Crystal, Space group, Method, Remark, net magnetic moment μ [Bohr magnetons per atom]
trigonal LiLuMg18Se16S4, No. 156, r²SCAN+rVV10, -, 0.00
2H-MoTe2, P63/mmc, r²SCAN+D4, -, 0.00
monoclinic ordered Na0.125Li0.875Mg0.5Cd0.5Bi, No. 8, r²SCAN+rVV10, -, 0.00
hexagonal Hf4C3S, No. 194, r²SCAN, -, 0.00
monoclinic YGeO2(AsO4), No. 11, r²SCAN, -, 0.00
NiAs-type platinum monobismuthide, -, r²SCAN, -, 0.00
tetragonal Mg3Ta3Pd4, No. 123, PBEsol, -, 0.00
monoclinic Be2CrTe3, No. 10, r²SCAN, -, 0.00
monoclinic YZr3S6, No. 12, r²SCAN+rVV10, -, 0.00
tetragonal WOI4, No. 87, r²SCAN, -, 0.00
trigonal Ti3CdC2, No. 156, r²SCAN, the magnetic order is undecided, 0.00
rhombohedral B6TeO12, No. 148, r²SCAN, -, 0.00
RhGe2, Fm-3m, r²SCAN, -, 0.00
orthorhombic Hg3Te2S, No. 44, r²SCAN+rVV10, -, 0.00
tetragonal HgCd2, No. 139, r²SCAN+rVV10, -, 0.00
trigonal YAuTe2, No. 156, HSE06, -, 0.00
orthorhombic BeSiO3, No. 39, r²SCAN, -, 0.00
layered perovskite Ca3Ti2O7, -, r²SCAN, -, 0.00
1T-niobium(IV) sulfide, -, r²SCAN+rVV10, -, 0.00
tetragonal BeAs2O6, No. 136, r²SCAN, -, 0.00
Sr2GeI2, C2/m, r²SCAN, -, 0.00
monoclinic ordered Hg0.25Cd0.5Zn0.25Sb, No. 4, r²SCAN, -, 0.00
Sc4HfN5, I4/m, r²SCAN, -, 0.00
cubic thallium bismuth diselenide, No. 227, r²SCAN, -, 0.00
CdIn4Al2As4Se4, I-4m2, r²SCAN+rVV10, -, 0.00
cubic Si5Se6, No. 216, r²SCAN, -, 0.00
Sc3Pd2AuSiSb2, Imm2, PBEsol, -, 0.00
orthorhombic TiSnO4, No. 30, r²SCAN, -, 0.00
rhombohedral YTaRu4Sn2, No. 166, r²SCAN, -, 0.00
kesterite copper zinc silicon selenide, -, r²SCAN, -, 0.00
triclinic Pb5Bi4Sn2Te13, No. 2, r²SCAN, -, 0.00
RhH3, R-3c, r²SCAN, -, 0.00